DFT results

crystal & space group & system & theory & remark & result \\
\hline
zinc-blende GaAs & F-43m & Zr on Ga's site, charge 0, spin 1/2, about D2 symmetry, nucleus: As with 4 Ga at 2.44 to 2.46 Å, 6.2 Å from the atom with the most spin, mean of 4 alike & r2SCAN on HSE06 geometries & another electronic state than HSE06's; the isotropic part lacks core polarization; in a test radical the isotropic part was over 25% off the all-electron value & ⁷⁵As isotropic hyperfine coupling constant a$_{iso}$ -1.39 MHz; ⁷⁵As anisotropic HFCC (A∥ − A$_{iso}$)/2 -0.34 MHz \\
tetragonal (P42/nmc) Hf0.5Zr0.5O2 with Ga on 3.12% of the cation sites and P on 3.12% of the cation sites & - & stress-free, one quasi-random Hf15Zr15GaPO64 cell & r2SCAN+rVV10 & - & effective coordination number (ECN) of Ga 4.7; d$_{mean}$(Ga), bond length 1.952 Å; effective coordination number (ECN) of Hf 6.4; d$_{mean}$(Hf), bond length 2.125 Å; effective coordination number (ECN) of Zr 6.6; d$_{mean}$(Zr), bond length 2.142 Å \\
IrSi & Pnma & bound P–vacancy pair, with the vacancy on the Ir site,, P–Ir coordination number 5, V_Ir rearranged to V_Si + Si_Ir, vacancy E$_f$ included, references: PH$_3$ (giving off H$_2$) for P, the pure element for Ir & PBEsol on rescaled r2SCAN geometries & not checked against measurements & energy of solution ΔE$_{sol}$ (ZPE not included) 1.90 eV; solution energy E$_{sol}$ with r²SCAN ZPE 1.73 eV \\
CCHCHCC* dissociation into CCHCHC* and C* on Ir(100) & - & - & rev-vdW-DF2 & not checked against measurements & ΔE$_r$ (each adsorbed species calculated separately) -0.43 eV \\
WCl5 adsorbed on bare Si0.5Ge0.5(100), with buckled dimers (p(2×2)) & - & coverage 0.82 per nm², intact & r2SCAN+rVV10 & distant slab atoms move, so it may depend on the cell's size; one random arrangement of the alloy; at best metastable, as a reacted form is lower in r2SCAN+rVV10 & surface distortion energy 1.66 eV; deformation energy of the adsorbate 3.62 eV; interaction term of the adsorption energy, with adsorbate and surface in their deformed geometries -7.77 eV; nonlocal dispersion component of E$_{ads}$ -0.54 eV; zero-point energy change upon adsorption (ΔZPE) 0.02 eV; maximum adsorbate vibrational wavenumber (harmonic approximation) 414 cm⁻¹ \\
wurtzite AlN & - & Al on the N site, spin-polarized, total moment 2 μB at charge state 0 and 1 μB at charge state -1 & DD-r2SCAN & such values missed their lab check & ΔE$_{rel}$ at q = 0, initial geometry q = -1 0.71 eV; Huang–Rhys factor in charge state 0, starting from the geometry of charge state -1 13; effective mode energy in charge state 0, one-dimensional 0/-1 configuration coordinate 44 meV; ΔE$_{rel}$ at q = -1, initial geometry q = 0 0.70 eV; Huang–Rhys factor in charge state -1, starting from the geometry of charge state 0 13; effective mode energy in charge state -1, one-dimensional 0/-1 configuration coordinate 44 meV \\
α-cristobalite SiO$_2$(101) slab bearing 4.9 single silanols (≡Si-OH) per square nanometer of surface & - & band of the torsion of OH bonded to Si (one mode per cell) at the reacting site after the step Zn-O-H* + Hf(NMe2)4 → Zn-O-Hf(NMe2)3* + HNMe2 (earlier: ZnMe2 binds at O-H and loses Me as CH4, then H2O replaces the grafted group's Me with OH, releasing CH4), cell covering 1.6 square nanometres & rev-vdW-DF2 & such values missed their lab check in r2SCAN+rVV10; the product may have lower forms & vibrational frequency in the harmonic approximation 917 cm⁻¹ \\
rutile SnO$_2$ & P4$_2$/mnm & Cr incorporated on the Sn sublattice, spin-polarized, total moment 2 μB at charge state 0 and 3 μB at charge state -1 & HSE06 & such barriers missed their lab check, and real ones can be far lower & classical thermal barrier for electron capture from the 1D configuration-coordinate model, starting charge state 0 0.03 eV; electron capture barrier from Marcus theory (initial charge state 0) 0.04 eV; classical barrier for hole capture at charge state -1 (configuration-coordinate diagram) 0.21 eV; Marcus barrier height for hole trapping at the defect with charge -1 0.19 eV \\
diffusion of the interstitial B along the (112)[1-10] symmetric tilt grain boundary in C11b MoSi2 & - & - & RPBE & not checked against measurements; a path might leave an antisite behind & E$_m$ along [1$\bar{1}$0] 2.34 eV; E$_m$ along [11$\bar{1}$] 1.69 eV; excess migration barrier over bulk for the easiest direction -0.10 eV; migration barrier in the easiest direction minus the bulk's, plus the segregation energy -1.47 eV \\
exchange reaction WH$_2$Cl$_3$(g) + SiH$_4$(g) → WH$_3$Cl$_2$(g) + SiH$_3$Cl(g) & - & - & transition-state theory with Eckart tunneling on PW6B95-D3(BJ)//ωB97X-D3(BJ) & not checked against measurements; a structure keeps a stray imaginary mode; strong spin-orbit coupling is left out & common logarithm of the high-pressure limiting rate coefficient in cm³ molecule⁻¹ s⁻¹ at 100 °C -21.5; common logarithm of the high-pressure limiting rate coefficient in cm³ molecule⁻¹ s⁻¹ at 200 °C -20.0; common logarithm of the high-pressure limiting rate coefficient in cm³ molecule⁻¹ s⁻¹ at 300 °C -18.9; common logarithm of the high-pressure limiting rate coefficient in cm³ molecule⁻¹ s⁻¹ at 400 °C -18.2 \\
CuAu-I ordered In$_{0.5}$Ga$_{0.5}$As & P$\bar{4}$m2 & defect pair of Si incorporated on the In sublattice and Zn incorporated on the Ga sublattice, In and Ga in alternate (001) planes (the real alloy is mostly random), charge 0, atom: As with 1 Si at 2.39 Å, 1 Ga at 2.52 Å, 1 Zn at 2.54 Å and 1 In at 2.65 Å, 2.4 Å from the defect & r2SCAN & - & ground-state partial charge on arsenic from Bader analysis -0.75 e; Δq$_{Bader}$(As) relative to the pristine bulk -0.06 e \\
Pb on Ga's site in free-standing monolayer GaSe & - & - & rev-vdW-DF2 & such values missed their lab check & transition level ε(+/0) measured from the VBM 0.92 eV; transition level ε(+/0) measured down from the CBM 0.94 eV; vacuum-aligned ε(+1/0) -5.10 eV; transition level ε(0/-) measured from the VBM 1.55 eV; transition level ε(0/-) measured down from the CBM 0.31 eV; vacuum-aligned ε(0/-1) -4.46 eV \\
o-phase Hf$_{0.5}$Zr$_{0.5}$O$_2$(100) on an amorphous Al$_2$O$_3$ layer & - & Al atom (bonded to 5 O at 1.80 to 1.90 Å; 2.3 Å from the defect's centre; 0.8 Å into the amorphous Al2O3 from the interface) at an O vacancy (charge 0; at the interface) in a stack & r2SCAN ΔSCF on HSE06 geometries & atoms' shifts narrowly missed their lab check; one small model of the interface; the alloy is an ordered stand-in; the frozen core made Al's shifts 12% off in test molecules & Al 2p core-level shift relative to the same atom in the defect-free structure -0.08 eV \\
6-atom Re cluster on the Ti(0001) surface & - & most stable structure located, not reacted with the substrate & PBEsol & the same calculation in r2SCAN+rVV10 missed its lab check; a larger cell may hold a lower, longer shape; the program warned about an electronic state; the slab's magnetism may be an artefact & per-atom energy with the bulk metal as zero 0.90 eV; mean adsorption energy per atom relative to free atoms (positive = exothermic) 7.89 eV; E$_{frag}$ (4 + 2 atoms, fragments adsorbed) 1.02 eV; E$_{frag}$ (3 + 3 atoms, fragments adsorbed) 1.14 eV \\
ordered Hf$_{0.5}$Zr$_{0.5}$O$_2$ & Cmmm & Sc incorporated on the Zr sublattice & HSE06 & less sure for a partly filled d or f shell; the host's gap may be too narrow; not checked against measurements & transition level ε(+/-) measured from the VBM 0.47 eV; transition level ε(+/-) measured down from the CBM 4.89 eV \\
exchange reaction SiH$_2$I$_2$(g) + BCl$_3$(g) → SiHClI$_2$(g) + BHCl$_2$(g) & - & - & r2SCAN-D4//ωB97X-D3(BJ) & not checked against measurements & heat of reaction ΔH at 298 K -12.4 kJ/mol \\